DFT results

With HSE06, we obtain for CaPb2SnCl8 (space group P2/m) a theoretical direct band gap of 4.05 eV, a theoretical energy gap including spin-orbit interaction of 3.17 eV and a theoretical minimum direct band gap with spin-orbit coupling of 3.48 eV. Calculations on C18H20O (space group P-1) with r²SCAN+rVV10 shifted to the HSE06 gap yield a RI (long-wavelength limit) of 1.77, a high-frequency dielectric constant ε∞ of 3.15, a refractive index at a wavelength of 589 nm of 1.82, a static electronic birefringence of 0.149, a birefringence value (Δn) at λ = 589 nm of 0.163 and a V-number of 20. With r2SCAN, we obtain for MoCo2Zn2 (space group Cmmm) a Mo 4d partial density of states at the Fermi level per eV per Mo atom of 0.59, a Co 3d partial density of states at the Fermi level per eV per Co atom of 0.59 and a Zn 3d partial density of states at the Fermi level per eV per Zn atom of 0.009. Calculations on La2Pt4CuAs3 (space group P-4m2) with r2SCAN yield a Pt–As nearest-neighbor distance of 2.47 Å, a Pt–Cu nearest-neighbor distance of 2.50 Å and a La–Cu nearest-neighbor distance of 3.31 Å. With r2SCAN, we obtain for Sr2Mg3In4 (space group Cmce) a Mg–In nearest-neighbor distance of 2.95 Å and a Sr–In nearest-neighbor distance of 3.47 Å. Calculations on WFeB4 (space group P-6m2) with r2SCAN yield a Vzz(W) of -23.1 ×10²¹ V/m², an asymmetry parameter of the electric field gradient at W of 0.00, a Vzz(Fe) of -9.11 ×10²¹ V/m² and an asymmetry parameter of the electric field gradient at Fe of 0.00. With r2SCAN, we obtain for SrRh6Sb4 (space group P-6m2) a Rh–Sb nearest-neighbor distance of 2.60 Å and a Sr–Sb nearest-neighbor distance of 3.23 Å. With HSE06, we obtain for Sr2ZnReO6 (space group I4/m) a largest unsigned sphere-projected magnetic moment among rhenium sites of 0.44 Bohr magnetons. With r2SCAN, we obtain for Cu2SF (space group R-3m) a volume-specific absorption cross-section σ_abs/V of a small sphere in H₂O (400–700 nm) of 20 μm²/μm³ and a volume-specific absorption cross-section σ_abs/V of a small sphere in H₂O (700–1350 nm) of 28 μm²/μm³. Calculations on CaMn3(CO3)4 (space group R32) with r²SCAN+U yield a 3d orbital population per Mn atom (occupied states) of 5.2, an occupied Mn 3d band centre relative to the VBM of -2.32 eV, a 2p orbital population per C atom (occupied states) of 1.4, an occupied C 2p band centre relative to the VBM of -7.37 eV, a 2p orbital population per O atom (occupied states) of 4.9 and an occupied O 2p band centre relative to the VBM of -4.55 eV. Calculations on Ti2FeRh (space group P4/mmm) with r2SCAN (remark: metallic, and in good metals electrons carry most of the heat) yield a K/μ of 2.25, a vl of 6.05 km s⁻¹, a transverse acoustic velocity of 3.20 km s⁻¹, an average sound velocity of 3.57 km s⁻¹, a Debye characteristic temperature of 442 K and a minimum lattice contribution to the thermal conductivity of 1.2 W/(m K). With r²SCAN+rVV10, we obtain for C5H7N3OS (space group P-1) an E(VB) − E(VB−1) of 0.00 eV.